compound	theory	remark	ΔE of reaction with adsorbates at infinite separation [eV]
ligand-dissociation step Rh(cyclo[CH2CHCHCHCHCH])* ⟶ Rh* + cyclo[CH2CHCHCHCHCH]* at the Rh(100) surface	optB88-vdW//rev-vdW-DF2	this method puts whole depositions too far uphill; a bond is so stretched that an adsorbate may be little more than its pieces	-0.21